We ran rev-vdW-DF2//r²SCAN+rVV10 on the etch step O2(g) → 2 O (each on 3 Ti) (O2 breaking its O-O bond) on bare Ti-terminated TiN(111) (surface area of 0.93 nm² per cell) (remark: not checked against measurements; its electronic state is in doubt; r2SCAN+rVV10's magnetism here may be an artefact) and found that its ΔE_rxn (separated reactants → product) is -11.33 eV.
We ran transition-state theory on HSE06-D3(BJ)//r²SCAN+rVV10 with a CCSD(T) cluster correction on the etch step (*C)3Si• + CHF3(g) → (*C)3SiF + CHF2(g) (the dangling bond taking F from CHF3) on 4H-SiC(0001), with one H on each top Si atom (0.98 nm² cell) (remark: this method missed its lab check on barriers; on the hexagonally stacked one of this polytype's two terraces; semilocal DFT tends to lower or remove radicals' barriers) and found that its log10 of the reaction rate per free site in s⁻¹ from the gas phase at 1 Torr and 25 °C is -19.3, its log10 of the reaction rate per free site in s⁻¹ from the gas phase at 1 Torr and 250 °C is -9.8, its log10 of the reaction rate per free site in s⁻¹ from the gas phase at 1 Torr and 600 °C is -4.4 and its log10 of the rate constant in s⁻¹ for reaction from the adsorbed state at 25 °C is -10.8.
We ran r2SCAN on an extra La atom in porous OSG (SiCOH) with CH3:Si = 2:3 (charge: +1, configurational average over supercells) (remark: not checked against measurements; the glass is a bond-switching model; a lower path may be missing; a saddle is unconfirmed) and found that its ΔE‡ for 10 Å migration from the lowest-energy site is 3.12 eV.
We ran RPBE//r²SCAN+rVV10 on the ligand transfer F* + SiHCl3 → Cl* + SiHFCl2, which hands Cl to a top Zn atom (originally bonded to 4 F and 1 O) on (101̄0) surface of fluorinated wurtzite-type ZnO, 11.9 F atoms/nm² (surface area of 1.34 nm² per cell) (remark: not checked against measurements; the surface is metastable, as it has a lower form) and found that its energy of the most stable bound state found, relative to the separated reactants is -0.39 eV.
When a Mg_B center in h-boron nitride (at the measured lattice, charge +1, spin 1, about C3v symmetry, nucleus: B with 3 N at 1.44 Å, 3.75 Å from the atom with the most spin, mean of 6 alike) is calculated with DD-PBE0 on HSE06 geometries, the isotropic hyperfine parameter a for ¹¹B is 1.43 MHz, the ¹¹B anisotropic hyperfine constant b (A∥ = a + 2b) is 0.48 MHz, the e²qQ/h for ¹¹B is 3.75 MHz and the atomic spin population (Voronoi partitioning) is 0.003 electrons.
When a S_N center in wurtzite aluminum nitride (M_tot = 0 μ_B at q = +1, M_tot = 1 μ_B at q = 0) is calculated with r2SCAN (remark: this method missed its lab check), the E(+1/0) - E_VBM is 4.66 eV and the E_CBM - E(+1/0) is 0.25 eV.
When an O atom (bonded to 2 In and 2 Zn; 3.16 Å from the defect) at interstitial H (charge -1; as a hydroxyl; nearest metals Zn at 2.4 Å, Ga at 2.4 Å, Zn at 2.4 Å, Zn at 2.7 Å and Ga at 3.1 Å) in amorphous In-Ga-Zn-O (In:Ga:Zn = 2:1:3) is calculated with r2SCAN (remark: such values missed their lab check; a learned potential made the glass; it may ionize in a larger cell; metals trap two of the electrons, and in HSE06 such forms are almost never as stable as charge +1), the ¹⁷O C_Q is 1.48 MHz and the η_Q is 0.41.
We ran r²SCAN+rVV10 on the band of the bend of OH bonded to two Al (the higher in wavenumber of 2 such; 2 modes per cell) at the reacting site before the step O-SiMe3* + TiCl4 → O-TiCl3* + SiMe3Cl (earlier: SiMe3(NMe2) binds at O-H and loses NMe2 as HNMe2) on hydroxylated α-Al2O3(0001), with 15.3 bridging OH per nm² (1.4 nm² cell) (remark: such values missed their lab check in r2SCAN+rVV10) and found that its harmonic band position averaged over modes with intensities as weights is 961 cm^-1.